First-principles data

formula; symmetry; method; volume per atom [A^3/atom]
hafnium molybdate (HfMo2O8); C2/m; vdW-DF3-opt2; 14.7
TlPbZrNbO6; R3m; DFT-HSE06; 14.1